DFT results

Task: estimate the revTPSS result for P_O (next to 1 Te) in gamma-O2Te (space group P212121, #19) (12.5% P doping).
Answer: total magnetic moment per cell 1 Bohr magnetons and maximum local spin moment 0.364 Bohr magnetons

Task: estimate the HSE06+D3(BJ) result for an isolated sheet of OPoTh (space group P4/nmm, #129) (2L).
Answer: CBM depth below vacuum 4.1 eV